diamond (carbon), magnesium on a lattice site paired with beryllium on a lattice site, charge 0, spin 1, about C3v symmetry, nucleus: C with 4 C at 1.51 to 1.55 Å, 1.51 Å from the atom with the most spin, mean of 6 alike | PBEsol on HSE06 geometries | isotropic ¹³C hyperfine coupling a -3.59 MHz | axial ¹³C hyperfine coupling b (A∥ = a + 2b) 1.42 MHz | net spin on the atom (in its Voronoi cell) 0.016 electrons
4H-carborundum, silicon-on-carbon antisite paired with a gallium-on-silicon substitution, 4H polytype, charge 0, spin 1/2, on the hexagonal site of Si and the quasi-cubic site of C, about Cs symmetry, nucleus: C with 4 Si at 1.87 to 1.90 Å, 3.11 Å from the atom with the most spin, mean of 2 alike | DD-PBE0 on HSE06 geometries | isotropic ¹³C hyperfine coupling a 9.05 MHz | axial ¹³C hyperfine coupling b (A∥ = a + 2b) 5.23 MHz | net spin on the atom (in its Voronoi cell) 0.047 electrons